## full-Heusler SnRu2Zr, (001)-plane biaxial strain: +1%, cell clamped out of plane
r²SCAN results
lowest ω_opt(Γ) (< 0 if imaginary): 177.2 cm⁻¹

## trigonal Nb2BaF6 in P-31m, #162
optPBE-vdW results
maximum zone-centre vibrational frequency of the computational cell: 490.4 cm⁻¹

## Ce2N2S in P-3m1, on the lattice of Ce2N2Se
HSE06 results
remark: without LO-TO splitting
top zone-centre optical mode: 496 cm⁻¹

## Hg4Mg3Se2Te5 in R3m
PET-OMat-S (machine-learned potential) results
formation enthalpy: -0.50 eV per atom